We ran ωB97M-V/SMD//B3LYP-D4 on F⁻-induced Ge-Ge bond breaking in GeH<sub>2</sub>(GeH<sub>3</sub>)-GeH<sub>3</sub> (a germanium cluster model) in water (no extra explicit H2O, [etchant] = 1 M, direct route, no adduct) (remark: this method missed its lab check; no saddle was found, so a constrained structure stands in for it; with so few waters the separated reactants lie too high, so the etchant seems too reactive) and found that its electronic energy of the transition state relative to the separated reactants (Ge-F forms and Ge-Ge breaks) is 45.2 kJ/mol.